DFT results

Lu2CsF7 [Cmmm] by DFT (r2SCAN) -> net magnetization 0.0 Bohr magnetons per atom
Cu2YC2 [I4/mmm] by DFT (r2SCAN) -> net magnetization 0.0 Bohr magnetons per atom
Pb2MgB2O6 [R-3m] by r2SCAN+rVV10 -> net magnetization 0.0 Bohr magnetons per atom
MnCd3Te4 [I-42m] by r2SCAN+rVV10 -> net magnetization 0.0 Bohr magnetons per atom
Fe2NaSe2 [C2/m] by DFT (r2SCAN) -> net magnetization 0.0 Bohr magnetons per atom
CuLaBaSe3 [Cmcm] by DFT (PBE) -> net magnetization 0.0 Bohr magnetons per atom
BiHgF6 [Fm-3m] by DFT (r2SCAN) -> net magnetization 0.0 Bohr magnetons per atom
Fe2MnS4 [Pc] by hybrid DFT (HSE06) -> net magnetization 0.0 Bohr magnetons per atom
VSeS [P3m1] by DFT (r2SCAN) (remark: the magnetic order is undecided) -> net magnetization 0.3 Bohr magnetons per atom
WCu4Se5 [I-4] by r2SCAN+rVV10 -> net magnetization 0.0 Bohr magnetons per atom
Sn2ZrHf4Sb2 [Cmcm] by r2SCAN+rVV10 -> net magnetization 0.0 Bohr magnetons per atom
Cd2Mg2SeS3 [R-3m] by r2SCAN+rVV10 -> net magnetization 0.0 Bohr magnetons per atom
ScYCl3 [C2/m] by HSEsol -> net magnetization 0.0 Bohr magnetons per atom
WYC2 [P63/mmc] by DFT (r2SCAN) -> net magnetization 0.0 Bohr magnetons per atom
Tl2CsF3 [P31] by DFT (r2SCAN) -> net magnetization 0.0 Bohr magnetons per atom
ScThAs [I4/mmm] by DFT (r2SCAN) -> net magnetization 0.0 Bohr magnetons per atom
MnMgCl4 [P2/c] by r2SCAN+U (remark: the magnetic order is undecided) -> net magnetization 0.0 Bohr magnetons per atom
KAlC2O6 [C2/c] by r2SCAN+rVV10 -> net magnetization 0.0 Bohr magnetons per atom
RhP3H6 [R-3c] by DFT (r2SCAN) -> net magnetization 0.0 Bohr magnetons per atom
BiGdBa2O6 [P21/c] by DFT (PBE) -> net magnetization 0.0 Bohr magnetons per atom
shandite-type Pb2Ni3Se2 [R-3m] by DFT (r2SCAN) -> net magnetization 0.0 Bohr magnetons per atom
norsethite BaMgC2O6 [R-3c] by PBE0 -> net magnetization 0.0 Bohr magnetons per atom
MnAgLiTe2 [P-42m] by DFT (r2SCAN) -> net magnetization 0.0 Bohr magnetons per atom
2H delafossite AlAgO2 by DFT (PBE) -> net magnetization 0.0 Bohr magnetons per atom